Formula, Symmetry, Theory, Wavenumber of the lowest-lying optical phonon at the Brillouin zone centre (negative if imaginary) [1/cm]
CdI2-type SiS2, P-3m1, HSE06+D3, 242.3